Computed values

We ran r2SCAN+rVV10 on one Kr atom in a-Ta$_{2}$O$_{5}$ (at one cell's bottleneck, in a ring of 6 Ta and 6 O atoms, centred 1.66 Å from the nearest atom of the undisturbed glass, closest contact Kr to O 2.50 Å) (remark: not checked against measurements; a learned potential made the glass; bonds of the glass change; one of the path's saddles is unconfirmed, so the barrier may be too low) and found that its percolation barrier for permeation through the glass, measured from the free gas is 4.65 eV, its activation energy for diffusion, from the most stable site to the top of the easiest path through the glass is 3.54 eV and its ZPVE contribution to the permeation energy barrier is 0.02 eV. When one H2O molecule in a-Nb$_{2}$O$_{5}$ (at one cell's bottleneck, in a ring of 8 Nb and 8 O atoms, centred 2.13 Å from the nearest atom of the undisturbed glass, closest contact H to O 1.68 Å) is calculated with r2SCAN+rVV10 (remark: not checked against measurements; a learned potential made the glass; for the intact gas, which may also react with the glass; the energy may include a settling of the glass; a lower path may be missing), the percolation barrier for permeation through the glass, measured from the free gas is 0.06 eV, the activation energy for diffusion, from the most stable site to the top of the easiest path through the glass is 1.54 eV and the ZPVE contribution to the permeation energy barrier is 0.10 eV. When one H2 molecule in amorphous GeO2 (at one cell's bottleneck, in a ring of 9 Ge and 9 O atoms, centred 2.29 Å from the nearest atom of the undisturbed glass, closest contact H to O 2.42 Å) is calculated with r2SCAN on r2SCAN+rVV10 geometries (remark: not checked against measurements; a learned potential made the glass; the top is approximate, as no saddle converged), the percolation barrier for permeation through the glass, measured from the free gas is 0.30 eV and the activation energy for diffusion, from the most stable site to the top of the easiest path through the glass is 0.35 eV. When one N2 molecule in a-MgAl$_{2}$O$_{4}$ (at one cell's bottleneck, in a ring of 4 Al, 1 Mg and 5 O atoms, centred 1.09 Å from the nearest atom of the undisturbed glass, closest contact N to Mg 2.26 Å) is calculated with r2SCAN on r2SCAN+rVV10 geometries (remark: not checked against measurements; a learned potential made the glass; bonds of the glass change; a lower path may be missing), the percolation barrier for permeation through the glass, measured from the free gas is 4.75 eV and the activation energy for diffusion, from the most stable site to the top of the easiest path through the glass is 2.57 eV. When one HF molecule in a-As$_{2}$Se$_{3}$ (diffusion bottleneck in a single cell, its center 2.24 Å from the closest atom of the guest-free glass, closest contact d(H–Se) = 2.04 Å) is calculated with rev-vdW-DF2 on r2SCAN+rVV10 geometries (remark: not checked against measurements; a learned potential made the glass; a lower path may be missing), the percolation barrier for permeation through the glass, measured from the free gas is 0.26 eV and the activation energy for diffusion, from the most stable site to the top of the easiest path through the glass is 0.74 eV. We ran rev-vdW-DF2 on r2SCAN+rVV10 geometries on one Kr atom in a-GeS$_{2}$ (diffusion bottleneck in a single cell, its center 2.36 Å from the closest atom of the guest-free glass, closest contact d(Kr–S) = 3.19 Å) (remark: not checked against measurements; a learned potential made the glass; what the saddle joins is unconfirmed; the barrier is only a lower bound for its path) and found that its percolation barrier for permeation through the glass, measured from the free gas is 0.75 eV and its activation energy for diffusion, from the most stable site to the top of the easiest path through the glass is 0.93 eV. We ran r2SCAN+rVV10 on one Cl2 molecule in a-TiSi$_{2}$O$_{6}$ (at one cell's bottleneck, in a ring of 4 Ti, 5 Si and 9 O atoms, centred 1.96 Å from the nearest atom of the undisturbed glass, closest contact Cl to O 2.65 Å) (remark: not checked against measurements; a learned potential made the glass; for the intact gas, which may also react with the glass) and found that its percolation barrier for permeation through the glass, measured from the free gas is 1.77 eV, its activation energy for diffusion, from the most stable site to the top of the easiest path through the glass is 2.34 eV and its ZPVE contribution to the permeation energy barrier is 0.04 eV. We ran rev-vdW-DF2 on r2SCAN+rVV10 geometries on one H2 molecule in amorphous Si4O5N2 (at one cell's bottleneck, in a ring of 7 Si, 4 N and 3 O atoms, centred 2.22 Å from the nearest atom of the undisturbed glass, closest contact H to O 2.25 Å) (remark: not checked against measurements; a learned potential made the glass) and found that its percolation barrier for permeation through the glass, measured from the free gas is 0.30 eV and its activation energy for diffusion, from the most stable site to the top of the easiest path through the glass is 0.42 eV. When one Ar atom in a-Y$_{2}$O$_{3}$ (diffusion bottleneck in a single cell, its center 1.89 Å from the closest atom of the guest-free glass, closest contact d(Ar–O) = 2.43 Å) is calculated with r2SCAN+rVV10 (remark: not checked against measurements; a learned potential made the glass; bonds of the glass change; the gas only turns or shifts at the saddle; the barrier is only a lower bound for its path; a lower path may be missing), the percolation barrier for permeation through the glass, measured from the free gas is 4.00 eV, the activation energy for diffusion, from the most stable site to the top of the easiest path through the glass is 2.91 eV and the ZPVE contribution to the permeation energy barrier is 0.03 eV. When one Ar atom in a-Ta$_{3}$N$_{5}$ (at one cell's bottleneck, in a ring of 5 Ta and 5 N atoms, centred 1.58 Å from the nearest atom of the undisturbed glass, closest contact Ar to N 2.49 Å) is calculated with PBE0-D3(BJ) on r2SCAN+rVV10 geometries (remark: not checked against measurements; a learned potential made the glass; bonds of the glass change; a lower path may be missing), the percolation barrier for permeation through the glass, measured from the free gas is 6.17 eV and the activation energy for diffusion, from the most stable site to the top of the easiest path through the glass is 5.03 eV. When one triplet O2 molecule in a-MgSiO$_{3}$ (at one cell's bottleneck, in a ring of 2 Mg, 4 Si and 6 O atoms, centred 1.97 Å from the nearest atom of the undisturbed glass, closest contact O to O 2.25 Å) is calculated with r2SCAN+rVV10 (remark: not checked against measurements; a learned potential made the glass; bonds of the glass change; the search can miss sites where the gas takes an electron or reacts; a lower path may be missing), the percolation barrier for permeation through the glass, measured from the free gas is 2.62 eV, the activation energy for diffusion, from the most stable site to the top of the easiest path through the glass is 2.33 eV and the ZPVE contribution to the permeation energy barrier is 0.06 eV. When one H2O molecule in a-CaMgSi$_{2}$O$_{6}$ (at one cell's bottleneck, in a ring of 3 Ca, 1 Mg, 2 Si and 6 O atoms, centred 1.14 Å from the nearest atom of the undisturbed glass, closest contact H to O 1.37 Å) is calculated with r2SCAN on r2SCAN+rVV10 geometries (remark: not checked against measurements; a learned potential made the glass; bonds of the glass change; for the intact gas, which may also react with the glass; a lower path may be missing), the percolation barrier for permeation through the glass, measured from the free gas is 1.56 eV and the activation energy for diffusion, from the most stable site to the top of the easiest path through the glass is 2.39 eV. We ran r2SCAN on r2SCAN+rVV10 geometries on one H2 molecule in a-Hf$_{2}$Si$_{2}$O$_{5}$N$_{2}$ (remark: not checked against measurements; a learned potential made the glass; in some cells what the saddle joins is unconfirmed, or the barrier is only a lower bound for its path) and found that its gas permeation barrier, taken as the maximum insertion energy along the easiest path through the glass with respect to the free gas (median of 5 supercells) is 1.12 eV and its median diffusion activation energy E$_{D}$ (5 cells, maximum along the most favourable pathway through the glass, measured from the most stable site) is 1.12 eV. When one N2 molecule in amorphous Y2Si2O7 (at one cell's bottleneck, in a ring of 2 Y, 3 Si and 5 O atoms, centred 1.74 Å from the nearest atom of the undisturbed glass, closest contact N to O 2.35 Å) is calculated with r2SCAN on r2SCAN+rVV10 geometries (remark: not checked against measurements; a learned potential made the glass; bonds of the glass change; a lower path may be missing), the percolation barrier for permeation through the glass, measured from the free gas is 4.12 eV and the activation energy for diffusion, from the most stable site to the top of the easiest path through the glass is 3.57 eV. We ran rev-vdW-DF2 on r2SCAN+rVV10 geometries on one CO2 molecule in hydrogenated amorphous carbon (a-C:H) with 36% H (modelled as C96H54) (at one cell's bottleneck, in a ring of 23 C atoms, centred 1.52 Å from the nearest atom of the undisturbed glass, closest contact O to H 1.83 Å) (remark: not checked against measurements; the glass is a bond-switching model; for the intact gas, which may also react with the glass) and found that its percolation barrier for permeation through the glass, measured from the free gas is 2.16 eV and its activation energy for diffusion, from the most stable site to the top of the easiest path through the glass is 1.96 eV. When one Ar atom in a-WO$_{3}$ (diffusion bottleneck in a single cell, its center 2.92 Å from the closest atom of the guest-free glass, closest contact d(Ar–O) = 2.99 Å) is calculated with rev-vdW-DF2 on r2SCAN+rVV10 geometries (remark: not checked against measurements; a learned potential made the glass; its cells are open ones, with large voids), the percolation barrier for permeation through the glass, measured from the free gas is -0.03 eV and the activation energy for diffusion, from the most stable site to the top of the easiest path through the glass is 0.19 eV. When one N2 molecule in amorphous hydrogenated silicon-rich nitride (SiN:H) with 13 atomic percent hydrogen (simulation cell Si$_{52}$N$_{56}$H$_{16}$) (at one cell's bottleneck, in a ring of 8 Si and 6 N atoms, centred 1.22 Å from the nearest atom of the undisturbed glass, closest contact N to H 2.03 Å) is calculated with r2SCAN+rVV10 (remark: not checked against measurements; the glass is a bond-switching model; for the intact gas, which may also react with the glass), the percolation barrier for permeation through the glass, measured from the free gas is 3.14 eV, the activation energy for diffusion, from the most stable site to the top of the easiest path through the glass is 3.15 eV and the ZPVE contribution to the permeation energy barrier is 0.06 eV. We ran r2SCAN+rVV10 on one NH3 molecule in SiOₓ glass (x = 1.5, simulated as Si$_{44}$O$_{66}$) (remark: not checked against measurements; the glass is a bond-switching model; for the intact gas, which may also react with the glass; in some cells a lower path may be missing, or the gas only turns or shifts at the saddle, or one of the path's saddles is unconfirmed, so the barrier may be too low) and found that its gas permeation barrier, taken as the maximum insertion energy along the easiest path through the glass with respect to the free gas (median of 5 supercells) is 0.66 eV, its gas permeation activation barrier with zero-point vibrational energy (free gas to the highest point on the easiest path through the amorphous matrix, median for 5 cells) is 0.81 eV, its median diffusion activation energy E$_{D}$ (5 cells, maximum along the most favourable pathway through the glass, measured from the most stable site) is 1.35 eV and its ZPE-corrected diffusion barrier (highest point on the lowest-barrier path through the glass, relative to the most stable site, median of 5 cells) is 1.38 eV. We ran PBE0-D3(BJ) on r2SCAN+rVV10 geometries on one H2O molecule in a-Na$_{2}$Si$_{2}$O$_{5}$ (at one cell's bottleneck, in a ring of 4 Na, 2 Si and 6 O atoms, centred 1.45 Å from the nearest atom of the undisturbed glass, closest contact H to O 1.53 Å) (remark: not checked against measurements; a learned potential made the glass; bonds of the glass change; for the intact gas, which may also react with the glass; a lower path may be missing) and found that its percolation barrier for permeation through the glass, measured from the free gas is -0.33 eV and its activation energy for diffusion, from the most stable site to the top of the easiest path through the glass is 0.92 eV. We ran PBE0-D3(BJ) on r2SCAN+rVV10 geometries on one Xe atom in amorphous SiO2 of ordinary density, built by bond switching (at one cell's bottleneck, in a ring of 7 Si and 7 O atoms, centred 2.25 Å from the nearest atom of the undisturbed glass, closest contact Xe to O 2.77 Å) (remark: not checked against measurements; the glass is a bond-switching model) and found that its percolation barrier for permeation through the glass, measured from the free gas is 2.48 eV and its activation energy for diffusion, from the most stable site to the top of the easiest path through the glass is 2.45 eV.